PET-OMat-S (machine-learned potential) gives Mg3ZnHf4Co6 (Pm) a modulus of rigidity (Hill average) of 40.88 GPa, a Hill Young's modulus E_H of 109.0 GPa, a ν_H of 0.333, a longitudinal wave velocity of the polycrystalline aggregate of 4.270 km s⁻¹, a v_t (polycrystal) of 2.136 km s⁻¹ and a Debye temperature from elastic constants of 283.3 K. MACE-MPA-0 (machine-learned potential) gives Sr2TaNbN2O4 (P4cc) a modulus of rigidity (Hill average) of 87.68 GPa, a Hill Young's modulus E_H of 218.4 GPa, an ω_max(Γ) of the simulation cell of 919.7 cm-1, an energy difference ΔE with respect to the I4 ordered configuration of -2.813 meV atom⁻¹, a ν_H of 0.245 and a longitudinal wave velocity of the polycrystalline aggregate of 6.274 km s⁻¹. rev-vdW-DF2 gives SnO (Pnma) a modulus of rigidity (Hill average) of 12.16 GPa, a Hill Young's modulus E_H of 29.86 GPa and a ν_H of 0.228. MACE-MPA-0 (machine-learned potential) gives CaMg6Lu (P-6m2) a modulus of rigidity (Hill average) of 12.10 GPa, a Hill Young's modulus E_H of 32.64 GPa, an elastic stiffness coefficient c11 of 49.18 GPa, an elastic stiffness coefficient c12 of 37.01 GPa, an elastic stiffness coefficient c13 of 19.37 GPa and an elastic stiffness coefficient c33 of 74.46 GPa.